First-principles data

Crystal  Space group  Theory  Result
tetragonal intermetallic LaSc₂In₃  P4/mmm, no. 123  r2SCAN  bare conduction-electron plasma energy Ep 2.98 eV; minimum Drude plasma frequency over polarization directions 1.82 eV; lowest plasmon energy 12.14 eV; −ε′/ε″ (633 nm) 0.11; solar-weighted absorptance of an optically thick sample 41 %; VLT (10 nm film) 23 %
hexagonal intermetallic Pt₃In  P6₃/mmc, no. 194  r2SCAN  average Bader volume of Pt 17.4 Å³; average Bader volume of In 13.0 Å³
monoclinic lead chromium chloride (Pb₂CrCl₆)  P2₁/c, no. 14  r²SCAN+U+rVV10  average spin moment ms per Cr site including the moments it induces 4 μB
rhombohedral intermetallic Rb₈In₁₁  R3̄c, no. 167  r2SCAN  In 5s contribution to N(EF) in states per eV per In atom 0.028; In 5p contribution to N(EF) in states per eV per In atom 0.27
orthorhombic Gd1 Ge1 Ni1 Si1  Cmcm, no. 63  r2SCAN  zz component of the Si electric-field-gradient tensor in its principal axis system -3.66 ×10²¹ V/m²; (Vxx − Vyy)/Vzz at the Si site 0.15
cubic strontium zirconium oxide (Sr₆ZrO₈)  Fm3̄m, no. 225  r2SCAN  shear modulus of elasticity 58.6 GPa; elastic modulus (E) 145 GPa; lateral contraction ratio ν 0.24; calculated density 4.74 g/cm3; B 93.0 GPa; Ranganathan–Ostoja-Starzewski anisotropy index 0.01
CaRh3GaGe  P-6m2  r2SCAN  wavelength of the reflectance dip 650 nm; reflectivity at the dip 64 %
Ba7Sn(BO3)6  R-3  HSE06  computed bandgap energy 5.43 eV
triclinic C₂₀H₁₄O₂  P1̄, no. 2  r²SCAN+rVV10  average Bader volume of C 10.2 Å³; average Bader volume of H 5.8 Å³; average Bader volume of O 14.9 Å³
CrCo2Ir  Cmcm  r2SCAN  reflectance at a wavelength of 450 nm 69 %; reflectance at a wavelength of 550 nm 68 %; reflectance at a wavelength of 633 nm 67 %; reflectance at a wavelength of 650 nm 67 %
tetragonal intermetallic La₂MgPt₃Ga₄  P4̄m2, no. 115  r2SCAN  interband part of Im ε(ω) at a photon energy of 0.5 eV 93; interband part of Im ε(ω) at a photon energy of 0.75 eV 49; interband part of Im ε(ω) at a photon energy of 1 eV 30; interband part of Im ε(ω) at a photon energy of 1.25 eV 23; interband part of Im ε(ω) at a photon energy of 1.5 eV 22; interband part of Im ε(ω) at a photon energy of 2 eV 13
orthorhombic intermetallic Ag₈Ga₂Sn  Imm2, no. 44  r2SCAN  n(Ag 4d) per atom summed over filled states 9.8; silver 4d band centre (filled states only, Fermi level at zero) -5.08 eV; n(Ga 4s) per atom summed over filled states 1.5; gallium 4s band centre (filled states only, Fermi level at zero) -6.48 eV; n(Ga 4p) per atom summed over filled states 2.6; gallium 4p band centre (filled states only, Fermi level at zero) -3.14 eV